Formula	Space group	Theory	Remark	Energy of mixing from Na3Sb and K3Sb in the P63/mmc structure [meV/atom]
K<sub>2</sub>NaSb	P6<sub>3</sub>mc	MS2	doubtful: the cell and its end members may not have kept one structure	42.01